Calculated properties

Crystal  Space group  Method  Result  expt.
Al38VN39  P31m  r2SCAN  density 3.30 g/cm³; energy above competing phases 38 meV/atom; cohesive energy 5.79 eV/atom  -
Sc2TiC2  P-3m1  r2SCAN  density 3.72 g/cm³; energy above competing phases 30 meV/atom; cohesive energy 6.31 eV/atom; states at Fermi level 0.26 per eV per atom  -
Nb7S12F  R3  r²SCAN+rVV10  density 4.69 g/cm³; energy above competing phases 30 meV/atom; cohesive energy 5.65 eV/atom; states at Fermi level 0.42 per eV per atom  -
keatite SiO2  -  r2SCAN  density 2.45 g/cm³; energy above competing phases 11 meV/atom; cohesive energy 6.46 eV/atom  SiO2 (α): cohesive energy = 1851 kJ/mol (0 K, from formation enthalpies); SiO2 (γ-tridymite (orthorhombic)): density = 2.26 g/cm³ (293 K)
La2LuGa4AlO12  I41/acd  r2SCAN  density 6.54 g/cm³; energy above competing phases 31 meV/atom; cohesive energy 5.95 eV/atom  -
Li2WO4-I  -  r2SCAN  density 4.60 g/cm³; energy above competing phases -33 meV/atom; cohesive energy 5.63 eV/atom  -
Hf2GeO6  C2/c  r2SCAN  density 8.95 g/cm³; cohesive energy 6.86 eV/atom  -
Zn2P2S6  R-3  optB86b-vdW  density 3.24 g/cm³; energy above competing phases 0 meV/atom  Zn2P2S6 (monoclinic, C2/m): density = 3.18 g/cm³
GeAs  Cmc21  r2SCAN  density 4.67 g/cm³; cohesive energy 3.43 eV/atom  GeAs (tetragonal high-pressure phase (distorted NaCl), quenched, I4mm): density = 6.1 g/cm³ (X-ray density)
Ni6Cu3Ga2Si  I4/mmm  r2SCAN  density 8.84 g/cm³; energy above competing phases 14 meV/atom; cohesive energy 4.46 eV/atom; states at Fermi level 0.34 per eV per atom  -
Mn3Co7Si2  Immm  r2SCAN  density 7.86 g/cm³; energy above competing phases 29 meV/atom; cohesive energy 4.68 eV/atom; states at Fermi level 0.26 per eV per atom  -
Ta6Nb7Te26  R-3c  r²SCAN+D4  density 7.39 g/cm³; states at Fermi level 0.228 per eV per atom  -
GeSe  R-3m  r²SCAN+D4  density 5.24 g/cm³; energy above competing phases -8 meV/atom  GeSe (orthorhombic, Pnma): density = 5.6 g/cm³ (298 K)
Pd3Hg  I4/mmm  r2SCAN  density 13.39 g/cm³; energy above competing phases 9 meV/atom; cohesive energy 3.35 eV/atom; states at Fermi level 0.99 per eV per atom  -
Mg2VB4  R-3m  r2SCAN  density 3.25 g/cm³; energy above competing phases 46 meV/atom; cohesive energy 5.06 eV/atom; states at Fermi level 0.22 per eV per atom  -
La13Nd6O28  P-3m1  r2SCAN  density 6.81 g/cm³; energy above competing phases 55 meV/atom; states at Fermi level 0.05 per eV per atom  -
Ba4Be3SiO6N2  Pmna  r²SCAN+rVV10  density 5.63 g/cm³; energy above competing phases 8 meV/atom; cohesive energy 5.85 eV/atom  -
Ag7MnTiV7O8F32  P1  r2SCAN  density 4.47 g/cm³; energy above competing phases 20 meV/atom; cohesive energy 4.55 eV/atom  -
D019 YAl3  P63/mmc  r2SCAN  density 3.58 g/cm³; energy above competing phases -27 meV/atom; states at Fermi level 0.33 per eV per atom  YAl3 (phase not stated): density = 3.613 g/cm³ (X-ray density)
MgAl2SnP4  Pc  r2SCAN  density 2.95 g/cm³; energy above competing phases 11 meV/atom; cohesive energy 3.78 eV/atom  -
Zr3BeSi3  Cmcm  r2SCAN  density 5.30 g/cm³; energy above competing phases 69 meV/atom; cohesive energy 5.81 eV/atom; states at Fermi level 0.19 per eV per atom  -
PtThTe  P4/nmm  r²SCAN+rVV10  density 11.77 g/cm³; energy above competing phases 40 meV/atom; cohesive energy 6.32 eV/atom; states at Fermi level 0.29 per eV per atom  -
LiAg3Mg4Zn4Al4O16  P1  r2SCAN  density 4.57 g/cm³; energy above competing phases 81 meV/atom; cohesive energy 4.84 eV/atom  -
MgBe12C5N2  P-3m1  r²SCAN+rVV10  density 2.64 g/cm³; energy above competing phases 8 meV/atom; cohesive energy 5.36 eV/atom  -